DFT results

Mn5Co [P-62m], +3% shear strain between [0001] and [11-20] by DFT (PBEsol) -> reflectance at 589 nm 72.74 %, refractive index at 589 nm 4.893, extinction coefficient at 589 nm 6.089, refractive index at 193 nm 0.898, extinction coefficient at 193 nm 2.066
tetragonal CuPt2Sc [P4/mmm] by DFT (r2SCAN) -> reflectance at 589 nm 61.35 %, refractive index at 589 nm 3.981, extinction coefficient at 589 nm 4.049, refractive index at 193 nm 1.316, extinction coefficient at 193 nm 2.171
cubic Lu3Sb4Sc [Pm-3m], -3% [111] uniaxial strain by DFT (r2SCAN) -> reflectance at 589 nm 41.00 %, refractive index at 589 nm 3.612, refractive index at 193 nm 1.540, extinction coefficient at 193 nm 1.993
1T-TiSe2 [P-3m1], +0.75% uniaxial strain along [1-100] by rev-vdW-DF2 -> reflectance at 589 nm 29.86 %, refractive index at 589 nm 2.345, extinction coefficient at 589 nm 1.478, refractive index at 193 nm 0.926, extinction coefficient at 193 nm 1.437 [experimental value: unstrained TiSe2 (P-3m1): refractive index 5.92]
Sr2HfBiO6 [P21/c] by DFT (PBEsol) -> reflectance at 589 nm 24.54 %, refractive index at 589 nm 2.098, extinction coefficient at 589 nm 1.234, refractive index at 193 nm 2.384, extinction coefficient at 193 nm 1.359
monoclinic Ag5Pd4 [C2/m] by DFT (r2SCAN) -> reflectance at 589 nm 58.10 %, refractive index at 589 nm 2.397, extinction coefficient at 589 nm 3.368, extinction coefficient at 193 nm 1.324
cubic CuO3V [Im-3], under biaxial strain of +1.6% in the (111) plane, other dimensions fixed by DFT (PBEsol) -> reflectance at 589 nm 24.57 %, refractive index at 589 nm 1.719, extinction coefficient at 589 nm 1.312, refractive index at 193 nm 1.813, extinction coefficient at 193 nm 1.184
trigonal BiIn4 [P-3m1] by DFT (r2SCAN) -> reflectance at 589 nm 85.49 %, refractive index at 589 nm 1.672, extinction coefficient at 589 nm 6.241, refractive index at 193 nm 0.161, extinction coefficient at 193 nm 1.909
tetragonal MnNi6Sn [P4/mmm] by SOGGA -> reflectance at 589 nm 65.55 %, refractive index at 589 nm 2.715, extinction coefficient at 589 nm 4.209, refractive index at 193 nm 1.341, extinction coefficient at 193 nm 1.980
monoclinic La4NiPt3Sn2 [Cm], -1% (010) biaxial strain by DFT (PBEsol) -> reflectance at 589 nm 50.97 %, refractive index at 589 nm 2.964, extinction coefficient at 589 nm 2.909, refractive index at 193 nm 1.160, extinction coefficient at 193 nm 2.123
MoCuAl2 [P4/mmm], -1.2% biaxial strain in the (100) plane by DFT (r2SCAN) -> reflectance at 589 nm 44.92 %, refractive index at 589 nm 3.161, extinction coefficient at 589 nm 2.375, refractive index at 193 nm 2.358, extinction coefficient at 193 nm 2.560
Lu3O4At [P4/mmm] by HSE06+BSE -> reflectance at 589 nm 16.56 %, refractive index at 589 nm 2.372